Simulation summary

compound & space group & theory & ΔH$_{mix}$ relative to Ta$_{3}$NbC$_{3}$ (R3m) and W$_{3}$NbC$_{3}$ (R3m) [meV atom⁻¹] \\
\hline
NbW$_{2}$TaC$_{3}$ & Cm, #8 & PET-OMat-S (machine-learned potential) & -7.738 \\